Calculated properties

With rev-vdW-DF2, we obtain for gaseous Fe(C20H28) (C20H28 has SMILES CC(C)(C)C([c-]1cccc1)C([c-]1cccc1)C(C)(C)C) (from the crystal with space group C2, 3 formula units per primitive cell, an ordered model of a disordered crystal) a molecular dipole moment of 0.64 D and an average Fe–C bond length of 2.020 Å.
Calculations on gaseous Re(C6H5O)(CO)3 (C6H5O has SMILES [O-]C=C1C=CC=C1) (from the crystal with space group P21/c, 4 formula units per primitive cell) with rev-vdW-DF2 yield a molecular dipole moment of 5.11 D, a lowest normal-mode frequency (harmonic) of 26 cm-1 and an average Re–C bond length of 2.169 Å.
Calculations on gaseous Sn(N(CH3)2)3(SiH3) with ωB97X-D3(BJ) yield a molecular dipole moment of 0.62 D.
With ωB97X-D3(BJ), we obtain for gaseous Ni(SiHCl2)(acac) (acac: acetylacetonate) (remark: a ground state's spin is unsure) a molecular dipole moment of 2.79 D.
Calculations on gaseous SnF4 with ωB97X-D3(BJ) yield a molecular dipole moment of 0.01 D.
With ωB97M-V without VV10//ωB97X-D3(BJ), we obtain for gaseous MoF5(hmds) (name: (bis(trimethylsilyl)amido)pentafluoromolybdenum) a molecular dipole moment of 6.86 D.
With rev-vdW-DF2, we obtain for gaseous Hf(C8H16NO)4 (C8H16NO has SMILES CC(C)N=C([O-])C(C)(C)C) (from the crystal with space group Cc, 2 formula units per primitive cell, hypothetical packing copied from the Zr analogue) a molecular dipole moment of 0.01 D, a lowest normal-mode frequency (harmonic) of 21 cm-1, an average Hf–O bond length of 2.191 Å and an average Hf–N bond length of 2.288 Å.
Calculations on gaseous Sc(C8H13O3)3 (C8H13O3 has SMILES CC([O-])=CC(=O)OC(C)(C)C) (from the crystal with space group P21/c, 4 formula units per primitive cell, hypothetical packing copied from the Fe analogue) with rev-vdW-DF2 yield a molecular dipole moment of 3.47 D and an average Sc–O bond length of 2.101 Å.
With ωB97M-V without VV10//ωB97X-D3(BJ), we obtain for gaseous AsMe2(NEtMe) (name: (ethylmethylamino)dimethylarsine) a molecular dipole moment of 0.90 D.
Calculations on gaseous Ti(hmds)2(NMe2)Cl (from the crystal with space group P21/c, 8 formula units per primitive cell, hypothetical packing copied from the Zr analogue) with rev-vdW-DF2 yield a molecular dipole moment of 2.31 D, an average Ti–Cl bond length of 2.272 Å and an average Ti–N bond length of 1.919 Å.
With ωB97X-D3(BJ), we obtain for gaseous V(N(CH3)2)3Cl a molecular dipole moment of 3.87 D.
Calculations on gaseous Hf(N(CH3)2)3I with ωB97X-D3(BJ) yield a molecular dipole moment of 3.60 D.